Computed values

Calculations on NF3 (space group I-43m) with rev-vdW-DF2 yield a magnetic moment of 0.00 μB/atom.

Calculations on Ti2PbBaO6 (space group Amm2, #38) with r2SCANh yield an electronic permittivity of 5.50, a lowest optical vibration at Γ of 35 cm⁻¹ and a highest vibration at Γ, with the longitudinal shift of 742 cm⁻¹.

With DFT (r2SCAN), we obtain for CsCuTe2SeS (space group P212121) a bulk modulus of 14 GPa.

With r2SCAN, at 300 K with vibrations, we obtain for MgBeO2 (space group I-42d) a volume at 300 K with vibrations by r2SCAN of 9.15 Å³ per atom.